Simulation summary

* a shorted capacitor of polar (Pca21) Hf0.5Zr0.5O2 (001) between Mo(110) electrodes, 8 cation planes thick, ordered alloy, bcc Mo strained to fit the film, abrupt single-domain model, polarization counted from cubic fluorite, with La in place of all the outermost cations and 1/2 O removed for each outermost cation at its top interface, polarized away from the top interface: LDA on r2SCAN+rVV10 geometries (remark: the same calculation in HSE06 missed its lab check) conduction-band offset from the electrode Fermi level (P away from the interface) 1.91 eV, electron barrier height for polarization directed toward the interface 1.15 eV, depth of the valence-band maximum below the electrode Fermi level (P away from the interface) 2.08 eV, Schottky barrier for holes ΦBp (P toward the contact) 2.84 eV
* β-silicon nitride, chromium-for-silicon substitution (CrSi), net spin 2 μB at charge 0 and 3 μB at charge -1: r2SCAN (remark: this method missed its lab check) (0/1-) acceptor level above the valence band 2.28 eV, (0/1-) acceptor level below the conduction band 2.71 eV